MgLi₂SiSTe₃ [Cm]; DFT-HSE06; E_form -0.85 eV per atom
In₄GaNAs₄ [I4̄], (100) surface plane, 9.1 Å film; DFT (LDA); ionization potential 5.01 eV
CuHg₂BS₄ [I4̄]; PET-OMAD-S (machine-learned potential); incompressibility 81 GPa
LaTlSeTe [R3m], (112̄0) surface plane, 6.7 Å film; GW (G0W0@r²SCAN); calculated E_gap 2.57 eV
MgZr₃N [Pm3̄m], point defect V_Mg (q = 0), 35-atom cell; DFT-r2SCAN; average DOS within approximately ±0.4 eV of the Fermi level 0.571 states/eV per atom
CaLa₂Pt₂PdSn₃ [Amm2], (010) surface plane, 13.1 Å film; vdW-DF2; E_vac − E_F 3.22 eV
Sr₂Pb [Pnma], (001) surface plane, 15.1 Å film; r²SCAN+SOC; conduction band minimum below the vacuum level 2.54 eV
Cr₅BSi₃ [P6₃/mcm], point defect Ti_Cr (8-fold site), 1 in 20; BEEF-vdW; average DOS within approximately ±0.4 eV of the Fermi level 0.890 states/eV per atom; spin polarization around the Fermi energy -3.40 %; max. atomic spin moment m_s 0.661 μ_B
Hf₂TaTiV₄Ge₄ [Amm2]; BEEF-vdW (remark: doubtful: it includes the strain energy of another functional's geometry); E_form -0.51 eV per atom
W2Al [P-3m1], (11-20) surface, 13.3 Å film; r²SCAN+SOC; specific surface energy 2.68 J m⁻²
MnNiSe₂ [P3̄m1], (101̄0) surface plane, 12.6 Å film; r²SCAN+rVV10; magnetization M 1.64 μ_B/atom
SrPt₂O₆ [P3̄1m], point defect V_O (q = 0), 27-atom cell; SG4; average DOS within approximately ±0.4 eV of the Fermi level 0.738 states/eV per atom